PBE predicts that Ni4GeSi3 (Pm) has an average distance from the Ni site to its 10 nearest neighbors of 2.517 angstrom.